Simulation summary

DFT-PBEsol predicts that Hg2Zn2S3Te [P3m1, trigonal] has a lowest optical phonon frequency at Γ (imaginary shown as negative) of 13.84 cm⁻¹. SevenNet-0 (machine-learned potential) gives AgBi3O4Br2 [Amm2, orthorhombic] a lowest optical phonon frequency at Γ (imaginary shown as negative) of 26.96 cm⁻¹. MEAM (force field) gives Mo5Pt4 [I4/mmm, tetragonal] a lowest optical phonon frequency at Γ (imaginary shown as negative) of 80.47 cm⁻¹. DFT-PBEsol gives La5Ag3 [P4/mmm, tetragonal] a lowest optical phonon frequency at Γ (imaginary shown as negative) of 33.72 cm⁻¹. SevenNet-l3i5 (machine-learned potential) predicts that Y5SbBi4 [Immm, orthorhombic] has a lowest optical phonon frequency at Γ (imaginary shown as negative) of 32.06 cm⁻¹. PET-MAD-S 1.6 (machine-learned potential) gives ScZr2P [Cmcm, orthorhombic] a lowest optical phonon frequency at Γ (imaginary shown as negative) of 105.6 cm⁻¹. DFT-PBEsol predicts that CrRh2 [P-62m, hexagonal] has a lowest optical phonon frequency at Γ (imaginary shown as negative) of 114.6 cm⁻¹. DFT-PBEsol predicts that MgYNi2Si2 [P-3m1, trigonal] has a lowest optical phonon frequency at Γ (imaginary shown as negative) of 100.1 cm⁻¹. DFT-PBEsol predicts that FrNa2P [Pmmn] has a lowest optical phonon frequency at Γ (imaginary shown as negative) of 33.67 cm⁻¹. SevenNet-l3i5 (machine-learned potential) predicts that Sc3PdO [I4/mcm, tetragonal] has a lowest optical phonon frequency at Γ (imaginary shown as negative) of 17.08 cm⁻¹. DFT (r2SCAN) predicts that Rh3Ni [I4/mmm, tetragonal] (remark: doubtful) has a lowest optical phonon frequency at Γ (imaginary shown as negative) of 180.1 cm⁻¹. DFT-PBEsol predicts that Ti4SnTe8 [F-43m] has a lowest optical phonon frequency at Γ (imaginary shown as negative) of 60.40 cm⁻¹. DFT-PBEsol gives Sr2Mn2SnO8 [C2/m] a lowest optical phonon frequency at Γ (imaginary shown as negative) of 135.8 cm⁻¹. EAM (force field) predicts that Ag4Al5 [I4/mmm, tetragonal] has a lowest optical phonon frequency at Γ (imaginary shown as negative) of 87.07 cm⁻¹. DFT-PBEsol predicts that K2SCl6 [C2/m, monoclinic] has a lowest optical phonon frequency at Γ (imaginary shown as negative) of 14.93 cm⁻¹, a relative permittivity εr (electronic contribution, averaged over directions) of 3.899 and a directionally averaged long-wavelength refractive index of 1.974. PET-MAD-S 1.6 (machine-learned potential) gives Ca2N2S [C2/c, monoclinic] a lowest optical phonon frequency at Γ (imaginary shown as negative) of 108.3 cm⁻¹. MEAM (force field) gives Mn2Fe2Co [Fmmm] a lowest optical phonon frequency at Γ (imaginary shown as negative) of 50.23 cm⁻¹. PET-OMAD-S (machine-learned potential) gives BaAl2Sn2 [P4/nmm, tetragonal] a lowest optical phonon frequency at Γ (imaginary shown as negative) of 51.15 cm⁻¹. PET-OMAD-S (machine-learned potential) predicts that LaRhGa [P63/mmc, hexagonal] (remark: doubtful: it relaxed to a cell whose proportions differ from the given one's by over 8%) has a lowest optical phonon frequency at Γ (imaginary shown as negative) of 45.86 cm⁻¹. DFT-PBEsol predicts that Mg2Pd3As2 [C2/m, monoclinic] has a lowest optical phonon frequency at Γ (imaginary shown as negative) of 66.01 cm⁻¹. PET-MAD-S 1.6 (machine-learned potential) predicts that Ti3S [Cmcm, orthorhombic] has a lowest optical phonon frequency at Γ (imaginary shown as negative) of 145.5 cm⁻¹. PET-OMat-S (machine-learned potential) gives Ag2CuAl2 [Imm2, orthorhombic] (remark: doubtful: it relaxed to a cell whose proportions differ from the given one's by over 8%) a lowest optical phonon frequency at Γ (imaginary shown as negative) of 96.40 cm⁻¹. MACE-MPA-0 (machine-learned potential) predicts that SrCuMnSe3 [Cmcm] has a lowest optical phonon frequency at Γ (imaginary shown as negative) of 35.64 cm⁻¹. MACE-MPA-0 (machine-learned potential) gives TiAgAl2 [I-4m2, tetragonal] a lowest optical phonon frequency at Γ (imaginary shown as negative) of 147.4 cm⁻¹. MACE-MPA-0 (machine-learned potential) predicts that Co4NiCu [P3m1, trigonal] has a lowest optical phonon frequency at Γ (imaginary shown as negative) of 68.12 cm⁻¹. DFT-PBEsol predicts that MoNi5 [P-62m, hexagonal] has a lowest optical phonon frequency at Γ (imaginary shown as negative) of 151.3 cm⁻¹. PET-MAD-S 1.6 (machine-learned potential) predicts that TiV2N [P4/nmm] has a lowest optical phonon frequency at Γ (imaginary shown as negative) of 110.2 cm⁻¹. DFT-PBEsol gives Zr2WGe2 [P4/mbm, tetragonal] a lowest optical phonon frequency at Γ (imaginary shown as negative) of 81.95 cm⁻¹. PET-OMat-S (machine-learned potential) gives HfPdAu2 [Pmmn] a lowest optical phonon frequency at Γ (imaginary shown as negative) of 55.04 cm⁻¹. PET-OMAD-S+D3(BJ) (machine-learned potential) predicts that BeZn4Se3Te2 [Imm2, orthorhombic] has a lowest optical phonon frequency at Γ (imaginary shown as negative) of 44.00 cm⁻¹. DFT-PBEsol predicts that Al2GeO5 [Cmcm, orthorhombic] has a lowest optical phonon frequency at Γ (imaginary shown as negative) of 154.5 cm⁻¹, a relative permittivity εr (electronic contribution, averaged over directions) of 3.411 and a directionally averaged long-wavelength refractive index of 1.847. MACE-MPA-0 (machine-learned potential) gives FePtCu [Imm2, orthorhombic] a lowest optical phonon frequency at Γ (imaginary shown as negative) of 122.8 cm⁻¹.